Computed values

| formula | space group | method | result |
|---|---|---|---|
| Pt2AuS4 | P2/m | DFT-r2SCAN | mean Bader charge (Pt) 0.48 e; mean Bader charge (Au) 0.24 e; mean Bader charge (S) -0.30 e |
| Y3NbFe8 | R3m | DFT-r2SCAN | mean Bader charge (Y) 1.43 e; mean Bader charge (Nb) 0.60 e; mean Bader charge (Fe) -0.61 e |
| TiRh3Ga2 | P4/mmm | DFT-r2SCAN | mean Bader charge (Ti) 1.48 e; mean Bader charge (Rh) -0.91 e; mean Bader charge (Ga) 0.62 e |
| Sc2Cu2Zn | Immm | DFT-r2SCAN | mean Bader charge (Sc) 1.50 e; mean Bader charge (Cu) -1.14 e; mean Bader charge (Zn) -0.71 e |
| Pd4PtSn10 | R-3m | DFT-r2SCAN | mean Bader charge (Pd) -0.81 e; mean Bader charge (Pt) -1.27 e; mean Bader charge (Sn) 0.45 e |
| ScHfTe4 | P2/m | r²SCAN+rVV10 | mean Bader charge (Sc) 1.63 e; mean Bader charge (Hf) 1.79 e; mean Bader charge (Te) -0.86 e |
| TiCoPtCu | Pmmm | DFT-r2SCAN | mean Bader charge (Ti) 1.51 e; mean Bader charge (Co) -0.21 e; mean Bader charge (Pt) -1.23 e; mean Bader charge (Cu) -0.07 e |
| Sc3Hf2Al3 | Immm | DFT-r2SCAN | mean Bader charge (Sc) 1.31 e; mean Bader charge (Hf) 0.04 e; mean Bader charge (Al) -1.34 e |
| NaLiHfF6 | P-31c | DFT-r2SCAN | mean Bader charge (Na) 0.92 e; mean Bader charge (Li) 0.92 e; mean Bader charge (Hf) 2.90 e; mean Bader charge (F) -0.79 e |
| ScTi3 | Pmm2 | DFT-r2SCAN | mean Bader charge (Sc) 1.06 e; mean Bader charge (Ti) -0.35 e |
| ErFeC2 | Amm2 | DFT-r2SCAN | mean Bader charge (Er) 1.79 e; mean Bader charge (Fe) 0.40 e; mean Bader charge (C) -1.10 e |
| NaSbP2S6 | P2_1/c | DFT-r2SCAN | mean Bader charge (Na) 0.89 e; mean Bader charge (Sb) 1.34 e; mean Bader charge (P) 1.35 e; mean Bader charge (S) -0.82 e |
| RbGa2P5O16 | Pc | DFT-r2SCAN | mean Bader charge (Rb) 0.93 e; mean Bader charge (Ga) 2.15 e; mean Bader charge (P) 3.89 e; mean Bader charge (O) -1.54 e |
| CoCrTe6 | R-3 | DFT-r2SCAN | mean Bader charge (Co) 0.13 e; mean Bader charge (Cr) 0.92 e; mean Bader charge (Te) -0.18 e |
| TlDySe2 | R-3m | r²SCAN+rVV10 | mean Bader charge (Tl) 0.58 e; mean Bader charge (Dy) 1.87 e; mean Bader charge (Se) -1.22 e |
| SrHfV2O8 | C2/m | DFT-r2SCAN | mean Bader charge (Sr) 1.71 e; mean Bader charge (Hf) 2.78 e; mean Bader charge (V) 2.28 e; mean Bader charge (O) -1.13 e |
| Sr4GeAs4 | P42/nmc | r²SCAN+rVV10 | mean Bader charge (Sr) 1.43 e; mean Bader charge (Ge) 0.26 e; mean Bader charge (As) -1.49 e |
| LaYAl2 | Imm2 | DFT-r2SCAN | mean Bader charge (La) 0.94 e; mean Bader charge (Y) 1.31 e; mean Bader charge (Al) -1.13 e |
| Mg3Pd3Al | R-3m | DFT-r2SCAN | mean Bader charge (Mg) 1.55 e; mean Bader charge (Pd) -1.96 e; mean Bader charge (Al) 1.22 e |
| Y2Ir2Zn3 | C2/m | DFT-r2SCAN | mean Bader charge (Y) 1.68 e; mean Bader charge (Ir) -1.65 e; mean Bader charge (Zn) -0.01 e |
| Sc2WAl3 | P6_3/mmc | DFT-r2SCAN | mean Bader charge (Sc) 1.49 e; mean Bader charge (W) -3.79 e; mean Bader charge (Al) 0.27 e |
| MgVSi2O6 | C2/c | r²SCAN+U | mean Bader charge (Mg) 1.77 e; mean Bader charge (V) 1.53 e; mean Bader charge (Si) 3.32 e; mean Bader charge (O) -1.66 e |
| ErCoGa | Pnma | DFT-r2SCAN | mean Bader charge (Er) 1.46 e; mean Bader charge (Co) -0.76 e; mean Bader charge (Ga) -0.69 e |
| Rh2IrPt2 | Immm | DFT-r2SCAN | mean Bader charge (Rh) 0.17 e; mean Bader charge (Ir) -0.04 e; mean Bader charge (Pt) -0.15 e |
| MgV2(PO4)2(OH)2 | P-1 | r²SCAN+U | mean Bader charge (Mg) 1.77 e; mean Bader charge (V) 2.03 e; mean Bader charge (H) 0.62 e; mean Bader charge (P) 3.90 e; mean Bader charge (O) -1.49 e |
| Y2Pd3Si2 | C2/m | DFT-r2SCAN | mean Bader charge (Y) 1.68 e; mean Bader charge (Pd) -0.90 e; mean Bader charge (Si) -0.34 e |
| CaY2Cu4Ga2 | C2/m | DFT-r2SCAN | mean Bader charge (Ca) 1.37 e; mean Bader charge (Y) 1.57 e; mean Bader charge (Cu) -0.77 e; mean Bader charge (Ga) -0.72 e |
| CuAg4 | I4/mmm | DFT-r2SCAN | mean Bader charge (Cu) 0.12 e; mean Bader charge (Ag) -0.03 e |
| ScZrCu | I4mm | DFT-r2SCAN | mean Bader charge (Sc) 1.25 e; mean Bader charge (Zr) 0.15 e; mean Bader charge (Cu) -1.40 e |
| AgInSbSe4 | Imma | r²SCAN+rVV10 | mean Bader charge (Ag) 0.36 e; mean Bader charge (In) 1.25 e; mean Bader charge (Sb) 1.12 e; mean Bader charge (Se) -0.68 e |
| CaLa4N4 | I4/m | DFT-r2SCAN | mean Bader charge (Ca) 1.35 e; mean Bader charge (La) 1.60 e; mean Bader charge (N) -1.85 e |
| Ca2PtZn4Ga3 | P-4m2 | DFT-r2SCAN | mean Bader charge (Ca) 1.42 e; mean Bader charge (Pt) -1.17 e; mean Bader charge (Zn) -0.14 e; mean Bader charge (Ga) -0.37 e |